Compound & Case & Functional & Remark & E_seg vs. substitutional solute in bulk Mo (E_seg < 0: segregation favored) [eV] \\
\hline
Bi segregated at the Σ9 (221)[11̄0] symmetric tilt grain boundary in bcc Mo & replacing the most tightly squeezed molybdenum atom, one solute atom for every 0.89 nm² & r2SCAN & this method missed its lab check & -0.56 \\